| crystal | system | theory | Wiberg bond order of the Zr–O(carboxyl) bond | Wiberg bond index (WBI) for Zr–N(amine) | lowest Zr–OH Wiberg bond index | highest WBI among the Zr–OH bonds | Zr–OH2 Wiberg bond index |
|---|---|---|---|---|---|---|---|
| [Zr(C5H8NO2)(OH)3(H2O)] species in an aqueous medium | distorted octahedral, singlet, ligand bound by 1 amine N and 1 carboxyl O; ligand, in any protonation state: L-prolinate | ωB97M-V/SMD//B3LYP-D4 with no outer waters | 0.48 | 0.31 | 0.85 | 0.88 | 0.25 |